Simulation summary

According to HSE, MnFe2Ni3(101) (P4/mmm, tetragonal) (thickness t = 9.5 Å) (remark: doubtful) has a work function φ of 4.1 eV. At the HSE level, Sc2Pt4AlGe(010) (Amm2, orthorhombic) (thickness t = 8.8 Å) shows a work function φ of 4.1 eV. At the GGA-PBEsol level, a (110) thin film of CaY2Ru (roughly 10 angstroms thick, using the ordered phase's crystallographic axes, outermost calcium atoms replaced by barium) shows a work function φ of 2.7 eV. At the optB86b-vdW level, a (101) thin film of Ti3Mo2Zn (parent-cubic {310} orientation, with a thickness of about 9 Å) shows a work function φ of 3.6 eV. At the r²SCAN+D3(BJ) level, TaV5C6(010) (C2/m, monoclinic) (thickness t = 8.9 Å) shows a work function φ of 4.4 eV. At the GGA-PBEsol level, a (110) thin film of TiMnIrZn (around 8 angstroms thick, outermost titanium swapped out for hafnium) shows a work function φ of 4.5 eV. At the MVS level, VNi(001) (P4/nmm, tetragonal) (thickness t = 10.8 Å) shows a work function φ of 3.8 eV. According to GGA-PBEsol, AgCu9(010) (C2/m, monoclinic) (thickness t = 3.6 Å) has a work function φ of 4.8 eV.